First-principles data

crystal & space group & system & theory & remark & result \\
\hline
LaF3(0001) & - & reaction La(NH3)* + NH3(g) → La(NH3)2* at a top La atom (originally bonded to 9 F), 1.33 nm² cell & ωB97M-V//r2SCAN+rVV10 & not checked against measurements; a state may be metastable & ΔE$_{rxn}$ for the ligand-uptake step -0.16 eV \\
C$_{3}$H$_{6}$NO$_{2}$⁻ binding to [Al(H$_{2}$O)$_{6}$]³⁺ in water (giving [Al(C$_{3}$H$_{7}$NO$_{2}$)(OH)(H$_{2}$O)$_{4}$]²⁺ + H$_{2}$O) & - & ligand, in any protonation state: β-alaninate & ωB97M-V/SMD//B3LYP-D4 with 12 explicit outer waters & this method missed its lab check; the method's mean absolute error on like measurements is 1.8 log units & log10 of the stability constant at 25 °C 5.3; Δ$_{r}$G° at 25 °C -30.5 kJ mol⁻¹ \\
Ti$_{2}$GaC MAX phase & No. 194 & - & r2SCAN + Boltzmann transport with electron-phonon scattering & this method missed its lab check on Hall coefficients for a constant mean free path; so anisotropic that a polycrystal's value can lie far from the mean & initial slope dρ_H/dB of the ordinary Hall resistivity for B ∥ a at 295 K (negative if electron-like) 0.801 ×10⁻¹⁰ m³/C; low-field ordinary R$_{H}$ (295 K, H ∥ c) 1.93 ×10⁻¹⁰ m³/C; directionally averaged low-field Hall coefficient R$_{0}$ at T = 295 K 1.18 ×10⁻¹⁰ m³/C; Hall mobility μ$_{H}$ limited by electron-phonon scattering (T = 295 K, from orientationally averaged quantities) 8.2 cm²/Vs \\
NH$_{2}$/NH-terminated β-Si$_{3}$N$_{4}$(0001) with 6.0 NH$_{2}$ nm⁻² and 6.0 NH nm⁻² & - & F atom (in C2F3O2, which has no bond to the surface; bonded to C; one of 3 alike) of reacted CF3COOH (split into C2F3O2 (with no bond to the surface) and H (on N)), adsorbed at an areal density of 0.67/nm² & HSE06 ΔSCF on r2SCAN+rVV10 geometries & not checked against measurements; other products may be lower & F 1s BE shift (reference: F attached to C in CF$_{3}$COOH vapor) -2.54 eV \\
gas-phase reaction Ti(CH2Ph)Cl3 → TiCl3 + CH2Ph & - & - & a collision-limit estimate on PBE0-D3(BJ) & not checked against measurements & upper bound on log10(k∞/s⁻¹) at 200 °C 0.3; upper bound on log10(k∞/s⁻¹) at 300 °C 3.6; upper bound on log10(k∞/s⁻¹) at 400 °C 6.0 \\
interstitial Zn in a bond-switching model of normal-density amorphous SiO$_{2}$ & - & charge +1, Fermi level at the gap centre, ⟨lowest-energy site⟩ averaged over the simulation cells & HSE06 on r2SCAN geometries & not checked against measurements; the glass is a bond-switching model & insertion energy relative to an isolated Zn atom 0.70 eV \\
gaseous ZnMe(PH3) & - & name: methyl(phosphine)zinc & ωB97M-V//ωB97X-D3(BJ) & not checked against measurements & electron affinity (adiabatic, anion in loosely held pieces) 0.90 eV \\
one Pt atom on free-standing graphene with a single C vacancy & - & where it lands, in a periodic sheet of 71 atoms & r2SCAN+rVV10 & - & Φ (atom side) 3.99 eV \\
InGaZnO$_{4}$ (amorphous) & - & Zn atom (neighbours O at 1.88, 1.92, 1.96 and 2.02 Å; H at 1.98 Å; nearest metal Zn at 3.04 Å; 1.98 Å from the defect) at interstitial H (charge 0; as H on metal; nearest metals Zn at 2.0 Å, Ga at 2.3 Å, Ga at 2.5 Å, Zn at 2.6 Å and Zn at 2.7 Å) & HSE06 on r2SCAN geometries & a learned potential made the glass; the structure isn't a minimum in HSE06; this form is never the stable one in HSE06 & s-like net spin within the atom's PAW radius -0.010 electrons; p-projected spin density integrated over the atomic PAW sphere -0.004 electrons; net spin of d character in the atom's projector augmented-wave sphere 0.042 electrons \\
gaseous PhEt & - & name: ethylbenzene & ωB97M-V//ωB97X-D3(BJ) & - & VIE 8.80 eV; adiabatic ionisation potential (AIP) 8.57 eV \\
Zn$_{0.67}$Mg$_{0.33}$O (wurtzite), Y content 12.5% of cation sites, compensating cation vacancies 6.25% of cation sites & - & stress-free, Zn$_{23}$Mg$_{16}$Y$_{6}$O$_{48}$ SQS supercell, one configuration & HSE06 hybrid DFT & not checked against measurements & ε$_{11}$^S (static, ⊥ c) 7.83; clamped static relative permittivity along the c axis 11.64 \\
surface dissociation step AlF$_{2}$I* + * → AlFI* + F* on Al/Ni-terminated NiAl(110) & - & - & harmonic transition-state theory on optB88-vdW//rev-vdW-DF2 & the same calculation in rev-vdW-DF2 missed its lab check on barriers & log10 of the reverse reaction rate per site in s⁻¹ at unit coverages and 300 °C 12.5; log10 of the probability of reaction per surface impingement from the gas at 300 °C 0.0 \\